Computed values

- BaSrHfZrO₆ in F4̄3m, no. 216: SCAN (remark: doubtful: it includes the strain energy of another functional's geometry) energy of mixing from BaSrHf2O6 and BaSrZr2O6 in the Fm-3m structure -0.365 meV/atom